Simulation summary

amorphous In-Ga-Zn oxide (In:Ga:Zn = 2:1:1), H atom (neighbours Ga at 1.71 Å (which has 3 O), In at 1.95 Å (5 O); nearest O at 2.60 and 2.72 Å) at an O vacancy holding one H (charge -1; as H on metal; the missing O was bonded to 1 In and 2 Ga; nearest metals Ga at 1.9 Å, In at 2.0 Å, Ga at 2.7 Å, Zn at 3.1 Å and Zn at 3.3 Å); LAK on r2SCAN geometries (remark: such values missed their lab check, which had only other elements; a learned potential made the glass; it may ionize in a larger cell; metals trap two of the electrons, and in HSE06 such forms are almost never as stable as charge +1); ²H quadrupolar coupling constant (C_Q) 0.072 MHz; η (EFG) 0.16
amorphous In-Ga-Zn oxide (In:Ga:Zn = 10:1:1), H atom (neighbours In at 1.94 Å (which has 5 O), In at 1.95 Å (5 O); nearest O at 2.54 and 2.61 Å) at an O vacancy holding two H (charge 0; as two H on metals; the missing O was bonded to 3 In and 1 Zn; nearest metals In at 2.1 Å, In at 2.2 Å, Zn at 2.3 Å, In at 3.1 Å and In at 3.2 Å); HSE06 on r2SCAN geometries (remark: such values missed their lab check, which had only other elements; a learned potential made the glass); ²H quadrupolar coupling constant (C_Q) 0.037 MHz; η (EFG) 0.71
amorphous Ga-Zn-O with Ga:Zn = 1:5, H atom (neighbours Ga at 1.60 Å (which has 4 O), Zn at 1.77 Å (4 O); nearest O at 2.61 and 2.72 Å) at an O vacancy holding one H (charge -1; as H on metal; the missing O was bonded to 2 Ga and 1 Zn; nearest metals Ga at 1.7 Å, Zn at 1.8 Å, Ga at 2.5 Å, Zn at 3.1 Å and Zn at 3.3 Å); LAK on r2SCAN geometries (remark: such values missed their lab check, which had only other elements; a learned potential made the glass; metals trap two of the electrons, and in HSE06 such forms are almost never as stable as charge +1); ²H quadrupolar coupling constant (C_Q) 0.099 MHz; η (EFG) 0.04
low-density amorphous structure of InGaZnO4 at 5.53 grams per cubic centimetre, H atom (neighbours Ga at 1.67 Å (which has 4 O), Ga at 1.97 Å (4 O); nearest O at 2.48 and 2.58 Å) at interstitial H (charge -1; as H on metal; nearest metals Ga at 1.7 Å, Ga at 2.0 Å, Zn at 2.9 Å, Ga at 2.9 Å and Ga at 3.4 Å); LAK on r2SCAN geometries (remark: such values missed their lab check, which had only other elements; a learned potential made the glass; usually not the lowest form at this charge; includes a lasting rearrangement of the glass); ²H quadrupolar coupling constant (C_Q) 0.071 MHz; η (EFG) 0.02